* Fr2NbOF5 (No. 107), -4.5% axial strain in the [100] direction: r2SCAN+rVV10 theoretical min. direct gap 4.924 eV